First-principles data

compound, space group, system, theory, remark, E_vac − EF [eV]
TiMn2Ga5, I4/mmm, "(100) surface, 3.8 Å film", HISS, doubtful, 4.33
hexagonal PdScP, P-62m, "(10-10) facet, 17.0 Å thick layer", r²SCAN+SOC, -, 2.91
hexagonal Mg3Ca, P6_3/mmc, "(10-11) facet, 3.9 Å thick layer", DFT (r2SCAN), -, 3.17
ZnPtSr, -, "thin (10-10)-oriented layer, approximately 12 Å thick, indexed in the ordered unit cell, with La on the outermost Sr sites", MS-B86bl, -, 2.31
tetragonal ZnAuZr2, P4/mmm, "(110) facet, 4.4 Å thick layer", MVS, -, 3.82
CuWTa2, -, "thin (110)-oriented layer, approximately 9 Å thick", hybrid DFT (HSE06), -, 4.87
rhombohedral AgPt, R-3m, "(0001) facet, 9.4 Å thick layer", DFT (PBEsol), -, 4.92
monoclinic InAg2Au3, P2/m, "(001) facet, 19.2 Å thick layer", TM, -, 4.43